Computed values

1. wurtzite GaN (P63mc), H-N pair (H_{i}–N_{i}), charge +1, spin 1/2, about C1 symmetry, nucleus: Ga with 4 N at 1.89 to 1.99 Å, 2.73 Å from the atom with the most spin: PBEsol on HSE06 geometries ⁶⁹Ga quadrupole coupling constant 48.0 MHz, integrated spin magnetization in the atom's Voronoi volume 0.024 electrons
2. beta-Ga2O3 (C2/m), As substituting for O (AsO), charge 0, spin 1/2, on the O site with 3 Ga at a mean 1.91 Å, about Cs symmetry, nucleus: Ga with 5 O at 1.94 to 2.17 Å and 1 As at 2.34 Å, 2.34 Å from the atom with the most spin, mean of 2 alike: PBEsol on HSE06 geometries (remark: this charge is never the stable one) ⁶⁹Ga quadrupole coupling constant -29.3 MHz, integrated spin magnetization in the atom's Voronoi volume 0.026 electrons
3. InGaZnO4 (P2/m), Pt substituting for Ga (PtGa), Ga and Zn ordered in rows, charge 0, spin 1/2, about Cs symmetry, nucleus: Ga with 5 O at 1.91 to 2.02 Å, 3.14 Å from the atom with the most spin: DD-PBE0 on HSE06 geometries ⁶⁹Ga quadrupole coupling constant 15.5 MHz, integrated spin magnetization in the atom's Voronoi volume -0.002 electrons